Compound & Space group & Method & Remark & Energy of mixing from Nb5Ir and Nb5Co in the Cmmm structure [meV/atom] \\
\hline
Nb10CoIr & C2/m & LDA (VWN) & doubtful: it includes the strain energy of another functional's geometry & -0.651 \\